Simulation summary

Calculations on Sc6TeSe5 (space group C2/m, #12) with r2SCAN yield a D_calc of 5.16 g cm⁻³, an E_hull (compound itself excluded from the hull) of 56 meV atom⁻¹, a cohesive energy Ec of 4.96 eV atom⁻¹ and a density of states at the Fermi level of 0.57 per eV per atom.
With r2SCAN, we obtain for the (104) facet of HoRh2Ge2 (holmium rhodium germanide) (space group I4/mmm, #139) a surface energy γ of 1.37 J m-2.
With r2SCAN, we obtain for Al2CTe (space group I-42d, #122) a net spin moment of 0.00 μB per atom.
Calculations on OsAs4 (osmium arsenide) (space group C222_1, #20) with Boltzmann equation in r2SCAN yield an off-diagonal fraction κOD/κL at 300 K (BTE, r2SCAN) of 0.56 %, a max-to-min anisotropy ratio of the phonon thermal conductivity at 300 K from r²SCAN BTE calculations of 1.30, a κ_lat along the lowest-conductivity axis (T = 300 K, BTE, r²SCAN) of 11.09 W m-1 K-1, a ⟨Γ/ω⟩ (phonon BTE, r2SCAN, 300 K) of 0.38 % and a lattice thermal conductivity (κxx + κyy + κzz)/3 at 300 K in r2SCAN of 12.3 W m-1 K-1.
Calculations on TiW2O8 (titanium tungsten oxide) (space group C2/c, #15) with the Bethe-Salpeter equation for an X-ray absorption spectrum (on r2SCAN's bands) (remark: at one of O's 4 sites) yield a Bethe–Salpeter O 1s photoabsorption cross section at the lowest-energy peak of 2.29 Mb.
With AMSET without the carriers' screening of phonons (r2SCAN's bands fitted to HSE06's, with spin-orbit coupling), we obtain for Cd3Se2S (space group Cc) an AMSET electron drift mobility at T = 300 K of 345 cm²/(V s), a (S²σ)_max (n-type, T = 300 K, AMSET) of 2.5 μW/(cm K²), an n-type Seebeck coefficient S (10¹⁹ cm⁻³, 300 K, AMSET) of -89 μV K⁻¹, a zT_max (n-type, 300 K, assumed κ_lat) of 0.07, a μe (AMSET, 300 K, second-best axis) of 338 cm²/(V s) and a polar optical phonon scattering rate of electrons in the pure crystal at 300 K of 35.1 per ps.
Calculations on BaFe2OS2 (space group Pmmn, #59) with r2SCAN (remark: without scattering by spins) yield a BTE-calculated LTC along the a axis at 300 K using r2SCAN of 5.52 W m-1 K-1, a κL along b at 300 K (r2SCAN, phonon BTE) of 3.98 W m-1 K-1, a lattice thermal conductivity along [001] at 300 K obtained by solving the BTE with r2SCAN force constants of 3.48 W m-1 K-1, a lattice contribution to the thermal conductivity at 300 K (directional average, single isotope per element, r2SCAN + BTE) of 4.35 W m-1 K-1 and a highest principal lattice thermal conductivity (LTC) at 300 K from an r2SCAN phonon BTE calculation of 5.52 W m-1 K-1.
With DD-r2SCANH with spin-orbit coupling, we obtain for Sr3GeO (space group Pnma) a calculated bandgap of 0.89 eV.
With r2SCAN+rVV10, we obtain for Cd2Zn2TeSe3 (space group C2, #5) a ΔEf of -0.70 eV atom⁻¹.
Calculations on the (112) facet of ordered AlSb0.5P0.5 (space group P-4m2, #115) with r2SCAN yield a surface energy γ of 0.70 J m-2.
With Boltzmann equation in r2SCAN, we obtain for ScSnH (scandium tin hydride) (space group P-6m2, #187) (remark: without scattering by electrons; metallic, and in good metals electrons carry most of the heat; the lattice part leaves out scattering by electrons, so may be too high) a maximum-to-minimum directional phonon thermal conductivity ratio at 300 K from the r²SCAN functional of 1.17, a minimum over directions of the r2SCAN lattice thermal conductivity (LTC) at 300 K of 6.59 W m-1 K-1 and a r2SCAN BTE lattice thermal conductivity at 300 K, averaged over x, y and z of 7.33 W m-1 K-1.
Calculations on PbTi2O6 (lead titanium oxide) (space group P-31m, #162) with r2SCAN yield a ΔEf of -2.52 eV atom⁻¹.
With r2SCAN+DMFT at 600 K with a fixed double counting, we obtain for Heusler Ni2MnSn (space group Fm-3m, #225) (remark: sensitive to the assumed scattering) a thermoelectric power factor S²σ of the paramagnetic phase at 600 K from DMFT of 5.2 μW/(cm K²).
With r2SCAN, we obtain for Rb2Cd3O4 (rubidium cadmium oxide) (space group Cm, #8) a G of 18 GPa and an E of 48 GPa.
With Boltzmann equation in r2SCAN+U, with Ni's mass set to 300, we obtain for Ni2Mn3O8 (nickel manganese oxide) (space group C2/m, #12) (temperature: 300, mass of: Ni, mass: 300.0) (remark: without scattering by spins) a κ_lat,b(300 K) from r²SCAN+U BTE calculations with the mass of one atomic species changed of 19.28 W m-1 K-1 and a r²SCAN+U Boltzmann transport lattice thermal conductivity κ_lat along c at 300 K with one element assigned a different mass of 22.17 W m-1 K-1.
With r2SCAN, we obtain for CaZrGeO5 (space group P-1) a clamped-ion permittivity ε∞ computed with the r2SCAN functional of 3.64.
With HSE06, we obtain for La3SbN2 (space group Pmmn) a calculated bandgap of 0.18 eV.
With r2SCAN, we obtain for Y5SnTe4 (yttrium tin telluride) (space group I4/m, #87) a mean atomic volume of 29.6 Å3/atom.
Calculations on Mg3Nb2O8 (space group C2/m) with r2SCAN+rVV10 yield a calculated bandgap of 3.24 eV.
With r2SCAN+rVV10, we obtain for Na2(C3H6O4SCl)2·H2O (space group C2/c, #15) a net spin moment of 0.00 μB per atom.
Calculations on Ag2BeSiSe4 (space group I-4) with r2SCAN yield a clamped-ion permittivity ε∞ computed with the r2SCAN functional of 6.84.
Calculations on the (110) facet of chalcopyrite BeSiAs2 with r2SCAN+rVV10 yield an IP of 5.45 eV.
With linear response in LDA, we obtain for rock-salt vanadium monocarbide a largest Stoner product of 0.62.
Calculations on CuSbS3 (space group R-3) with r2SCAN+rVV10 yield a net spin moment of 0.00 μB per atom.
Experiment gives LaZnPO (P4/nmm) a band gap of 1.5 eV (approximate). Calculations on LaZnPO (space group P4/nmm, #129) with HSE06 yield a calculated bandgap of 1.48 eV.
Calculations on intermetallic Cu3Au7 (space group C2/m, #12) with r2SCAN, with independent particles yield an extinction coefficient κ of the film at a wavelength of 193 nm of 1.38 and a film n at 193 nm of 1.50.
Calculations on PrRu2SiC (space group Cmcm) with phonons alone in r2SCAN, at 300 K yield a conduction-electron mean free path at 300 K calculated with r2SCAN plus any correction for spin-orbit interaction of 5.0 nm and an electron-phonon resistivity ρe-ph at T = 300 K of 37.57 uOhm cm.
With PBEsol, we obtain for Ta8Ir (space group I4/mmm) a phonon-limited resistivity along the most conductive direction at 300 K, including spin-orbit coupling of 13.58 uOhm cm, a ρ_max/ρ_min over crystal directions (SOC included) of 2.31, a ρph(77 K) from Ziman's formula (SOC included) of 3.84 uOhm cm, a temperature coefficient of resistivity (TCR) due to electron-phonon scattering at 300 K, including spin-orbit interaction of 0.353 % per K, a Drude relaxation time at 300 K with spin-orbit coupling of 8.3 fs and a plasma frequency (PBEsol+SOC) of 5.20 eV.
Calculations on pyrochlore Lu2V2O7 (element: Lu) with r2SCAN, harmonic yield a min. optical phonon freq. at Γ (DFT-r2SCAN, neg. if imag.) of -65 1/cm, a r2SCAN maximum zone-center phonon frequency without the nonanalytic correction of 721 1/cm, a lowest wavenumber of the cell-doubling phonons calculated with r2SCAN (negative if imaginary) of -180 1/cm, a r2SCAN most negative phonon frequency (0 if no imaginary modes) of -180 1/cm and a maximum phonon energy ħω_max (r²SCAN) of 745 1/cm.
With r2SCAN's bands fitted to HSE06's (with spin-orbit coupling), we obtain for MgZrN2 (space group I41/amd) an input bandgap (HSE06+SOC) of 1.57 eV.
Calculations on MgZr2O5 (magnesium zirconium oxide) (space group Cmcm, #63) with r2SCAN with the gap of HSE06, with independent particles yield a largest principal value of the long-wavelength refractive index n∞ of 1.93 and a WDD single-effective-oscillator energy Eo of 10.2 eV.
Calculations on Zr2NiCu (space group P21/m) with r2SCAN yield a D_calc of 7.43 g cm⁻³, an E_hull (compound itself excluded from the hull) of 15 meV atom⁻¹, a cohesive energy Ec of 5.26 eV atom⁻¹ and a density of states at the Fermi level of 0.59 per eV per atom.